DFT results

Task: estimate the r2SCAN meta-GGA result for Si [C2/m, no. 12] (remark: without LO-TO splitting).
Answer: maximum zone-center phonon frequency (no LO-TO splitting) 543 1/cm
Measurements on Si (Fd-3m) find a highest zone-centre phonon of 523 cm⁻¹ (298 K, Raman scattering).

Task: estimate the WC result for SnGe7Si4 [P3m1, no. 156].
Answer: ΔE_f 0.07 eV atom⁻¹

Task: estimate the DFT (PBEsol) result for ScO2 [C2/m, no. 12].
Answer: mean atomic volume 10.4 Å³ per atom

Task: estimate the PBEsol+D3(BJ) result for InGaTeS2 [Cmc21].
Answer: ΔE_f -0.57 eV atom⁻¹

Task: estimate the BEEF-vdW result for OsBaO3 [Pm-3m, no. 221] (at a pressure of 12 GPa).
Answer: mean atomic volume 12.7 Å³ per atom

Task: estimate the DFT (PBEsol) result for TaBe [Cmcm, no. 63] (at the lattice parameters of BeZr).
Answer: density of states within about 0.2 eV of the Fermi energy 0.685 states/eV per atom, Fermi-surface average of v_F 4.349 10⁵ m/s, orientationally averaged unscreened plasma frequency 4.924 eV and direction-averaged ρλ 9.905 10⁻¹⁶ Ω m²

Task: estimate the RPA@r2SCAN result for SrPb2S3 [Immm, no. 71].
Answer: ΔE_f -1.32 eV atom⁻¹

Task: estimate the AM05 result for In2PBi [I-42d, no. 122].
Answer: ΔE_f -0.05 eV atom⁻¹